First-principles data

[DFT-r2SCAN] YSc2InN4 (I4/mmm), under uniaxial strain of -2.4% in the [110] direction: strain energy per atom = 7.615 meV per atom, longitudinal stress in uniaxial tension (+) or compression (−) = -8.054 GPa
[PET-OMat-S (machine-learned potential)] wurtzite InAs (P63mc), +0.5% biaxial strain in the (11-20) plane: strain energy per atom = 0.475 meV per atom, mean biaxial stress (tension positive) = 0.488 GPa
[PET-OMAD-S (machine-learned potential)] NbWC (P3m1), under uniaxial strain of -0.5% in the [11-20] direction: strain energy per atom = 0.334 meV per atom, longitudinal stress in uniaxial tension (+) or compression (−) = -1.586 GPa
[DFT-PBEsol] ScInGa2O6 (R3), +2% strain along the [1-100] axis, no transverse cell relaxation: strain energy per atom = 3.902 meV per atom, longitudinal stress in uniaxial tension (+) or compression (−) = 6.132 GPa
[PET-OMAD-S (machine-learned potential)] half-Heusler lithium zinc phosphide, (001) in-plane biaxial strain of -2%: strain energy per atom = 5.883 meV per atom, mean biaxial stress (tension positive) = -3.154 GPa
[MACE-MPA-0 (machine-learned potential)] Ba2ZrTiO6 (P4/mmm), strained +4.5% in shear between [001] and [110]: strain energy per atom = 8.239 meV per atom, tangential stress = 4.158 GPa
[DFT-PBE] ScBa2NbO6 (P4/mmm), +1.6% biaxial strain in the (001) plane, other dimensions held: strain energy per atom = 7.883 meV per atom, mean biaxial stress (tension positive) = 5.296 GPa
[EAM (force field)] MgPd6Au (P4/mmm), (110) in-plane biaxial strain of +1.5%: strain energy per atom = 4.221 meV per atom, mean biaxial stress (tension positive) = 2.861 GPa
[LDA (VWN)] diantimony trisulfide (R-3m), (0001) in-plane biaxial strain of -0.5% (remark: doubtful: it includes the strain energy of another functional's geometry): strain energy per atom = -1.055 meV per atom
[MACE-MPA-0 (machine-learned potential)] Ti3C2Ge (P6_3/mmc), (0001) in-plane biaxial strain of -0.75%: strain energy per atom = 1.942 meV per atom, mean biaxial stress (tension positive) = -3.409 GPa
[MACE-MPA-0 (machine-learned potential)] Sn2GeTe3 (P-3m1), (0001) in-plane biaxial strain of -1%: strain energy per atom = 1.043 meV per atom, mean biaxial stress (tension positive) = -0.549 GPa
[MEAM (force field)] MnFe3Ni4 (P2/m), (001) in-plane biaxial strain of +0.75%: strain energy per atom = 1.231 meV per atom, mean biaxial stress (tension positive) = 2.234 GPa
[PET-MAD-S 1.6 (machine-learned potential)] Al2TaNbO8 (Cm), under uniaxial strain of +2% in the [100] direction: strain energy per atom = 2.611 meV per atom, longitudinal stress in uniaxial tension (+) or compression (−) = 3.397 GPa
[DFT-PBE] ScBiAl2O6 (R3), under uniaxial strain of +1.6% in the [1-100] direction: strain energy per atom = 1.988 meV per atom, longitudinal stress in uniaxial tension (+) or compression (−) = 3.894 GPa
[PET-MAD-S 1.6 (machine-learned potential)] Si4GeC3 (P-43m), -1% biaxial strain in the (001) plane: strain energy per atom = 2.685 meV per atom, mean biaxial stress (tension positive) = -3.422 GPa
[PET-MAD-S 1.6+D3(BJ) (machine-learned potential)] SbSBr (Pnma), +2.4% biaxial strain in the (100) plane: strain energy per atom = 3.936 meV per atom, mean biaxial stress (tension positive) = 0.954 GPa